{"formula": "HfPtGe2", "sg": "Pmn2_1, orthorhombic", "case": "(100) facet, 3.8-Å-thick slab", "xc": "AM05", "remark": "doubtful: the gap is so narrow that the bands may be crossed or inverted", "calculated band gap [eV]": 0.08}